Simulation summary

| crystal | symmetry | method | minimum optical phonon frequency ω_min at the Γ point (imaginary modes negative) [cm^-1] |
|---|---|---|---|
| Li2PBiO6 | R3 | PET-OMAD-S+D3(BJ) (machine-learned potential) | 136.8 |
| Fe2PdNiB2 | Cm | PET-OMat-S (machine-learned potential) | 93.05 |
| magnesium zinc selenide Mg5ZnSe6 | Cmmm | GGA-PBE | -36.85 |
| iridium platinum nickel silicide Ir2PtNiSi4 | Pm | SevenNet-0 (machine-learned potential) | 57.33 |